formula	case	functional	result
gas-phase protolysis Mo((CH3)3CN)2Cl2 + N2H4 → Mo((CH3)3CN)2(NH2NH)Cl + HCl	-	ωB97X-D3(BJ)	relative entropy ΔS of the singlet TS in step 1 of 2 at 298 K and 1 bar (separated reactants as zero) -191.2 J/(mol K); zero-point energy contribution to the transition-state enthalpy relative to the separated reactants (singlet pathway, step 1 of 2) 5.1 kJ mol⁻¹
the gas-phase oxidative addition RhH(PF3)3 + SiH4 → RhH2(SiH3)(PF3)3	-	ωB97X-D3(BJ)	relative entropy ΔS of the singlet TS in step 2 of 2 at 298 K and 1 bar (separated reactants as zero) -157.3 J/(mol K); zero-point energy contribution to the transition-state enthalpy relative to the separated reactants (singlet pathway, step 2 of 2) 7.3 kJ mol⁻¹
vapor-phase conversion of Ti(CH3)Cl3 and Al(C2H5)3 into Ti(C2H5)Cl3 and Al(C2H5)2(CH3) by exchange of ligands	-	ωB97X-D3(BJ)	relative entropy ΔS of the singlet TS in step 2 of 2 at 298 K and 1 bar (separated reactants as zero) -198.5 J/(mol K); zero-point energy contribution to the transition-state enthalpy relative to the separated reactants (singlet pathway, step 2 of 2) 7.7 kJ mol⁻¹
gas-phase reaction Ru(cyclo[CHCHCHCHN])(EtCp) + SiH(OSiH3)3 → RuH(cyclo[CHCHCHCHN]) + Si(OSiH3)3(cyclo[C(CH2CH3)CHCHCHCH])	second reactant: a molecular model of a hydride; surface modeled: silica	ωB97X-D3(BJ)	relative entropy ΔS of the singlet TS in step 1 of 2 at 298 K and 1 bar (separated reactants as zero) -210.4 J/(mol K); zero-point energy contribution to the transition-state enthalpy relative to the separated reactants (singlet pathway, step 1 of 2) 3.5 kJ mol⁻¹
gas-phase ligand exchange Sc(Me-amd)Cp2 + SiH2Cl2 → ScCp2Cl + SiH2ClN(C(CH3)(NCH3))(CH3)	Me-amd: N,N'-dimethylacetamidinate	ωB97X-D3(BJ)	relative entropy ΔS of the singlet TS in step 1 of 2 at 298 K and 1 bar (separated reactants as zero) -242.0 J/(mol K); zero-point energy contribution to the transition-state enthalpy relative to the separated reactants (singlet pathway, step 1 of 2) 17.2 kJ mol⁻¹
IrHF5 + H2 → IrH2F4 + HF (gas-phase protonolysis)	-	ωB97X-D3(BJ)	transition-state entropy at 298 K and 1 bar (relative to the separated reactants, doublet path, step 1 of 2) -102.0 J/(mol K); zero-point contribution to the transition-state enthalpy (relative to the separated reactants, doublet path, step 1 of 2) -0.9 kJ/mol
the gas-phase silylation IrCl3 + SiH2Cl2 → Ir(SiHCl2)Cl2 + HCl	-	ωB97X-D3(BJ)	triplet-path TS entropy, step 1 of 2, at 298 K and 1 bar with respect to infinitely separated reactants -179.0 J/(mol K); zero-point contribution to the transition-state enthalpy relative to the separated reactants, triplet path, step 1 of 2 1.1 kJ mol⁻¹
bimolecular oxidative-addition reaction between W(CO)5(g) and HBr(g) producing WHBr(CO)5(g)	-	ωB97X-D3(BJ)	relative entropy ΔS of the singlet TS in step 2 of 2 at 298 K and 1 bar (separated reactants as zero) -133.5 J/(mol K); zero-point energy contribution to the transition-state enthalpy relative to the separated reactants (singlet pathway, step 2 of 2) -2.2 kJ mol⁻¹